Simulation summary

Formula & Case & Functional & Remark & Result \\
\hline
Si(100)-2×1 fully covered by Br-Si-Si-Br dimers & one impact of a neutral 25 eV Cl atom, normal incidence at 0 K, aimed 0.1 Å off the highest Si, the path missing an Br 2.1 Å above the top by 0.77 Å and a top-level Si by 0.10 Å, z measured downward from the host's highest atom, negative above it & r2SCAN molecular dynamics & one trajectory, not a mean & depth of the incident particle at 31.7 fs -3.01 Å; depth of the incident particle at 40.2 fs -2.90 Å; depth of the incident particle at 66.3 fs -3.24 Å; depth of the incident particle at 96 fs -4.21 Å; depth of the incident particle at 110.3 fs -4.71 Å; depth of the incident particle at 139.1 fs -5.69 Å \\
reconstructed F-terminated a-SiO2 surface & one impact of a neutral 50 eV Ar atom, perpendicular impact, aimed 0.56 Å laterally from a F atom 1.4 Å beneath the top and 0.92 Å from a Si atom 2.3 Å beneath the top, 0 K slab, at the instant of greatest force on the projectile & r2SCAN molecular dynamics & the slab is thin for this impact; one trajectory, not a mean; a learned potential made the glass & projectile depth d below the host's uppermost atom (d < 0 above it) 0.38 Å \\